Simulation summary

amorphous Al2O3 film on amorphous InGaZn4O7, O atom (bonded to 2 Zn at 1.89 to 1.96 Å and 1 In at 2.01 Å; 4.7 Å from the defect's centre; 6.3 Å into the amorphous InGaZn4O7 from the interface) at N on O's site with added H (charge 0; 6.8 Å into the amorphous InGaZn4O7 from the interface) in a stack by PBEsol ΔSCF on HSE06 geometries (remark: atoms' shifts narrowly missed their lab check; one small model of the interface; includes a wider rearrangement of the stack) => change in the same atom's O 1s binding energy on introducing the defect -0.16 eV, initial-state term of ΔE_B(O 1s) relative to the same atom in the defect-free model -0.28 eV, ΔE_B^final(O 1s), screening term only, vs. the same atom without the defect 0.12 eV